α-cristobalite SiO2(101) with 4.9 single silanols per nm², surface O atom (bonded to Si, and to Ta of the adsorbate; 0.1 Å above the adsorbate-free surface's top heavy atom) beside the adsorbed product of the step O-Ta(NMe2)4* + H → O-Ta(NMe2)3(NMeCH2)* + H2 (earlier: Ta(NMe2)5 binds at O-H and loses NMe2 as HNMe2), coverage 0.61 per nm² / HSE06 ΔSCF on r2SCAN+rVV10 geometries (remark: its lab check passed, but had no case like this; the product may have lower forms) / O 1s core ionization energy (relative to the vacuum level of the surface with no adsorbate, calibrated using one experimental peak) 535.98 eV / XPS chemical shift of O 1s from the substrate component -1.97 eV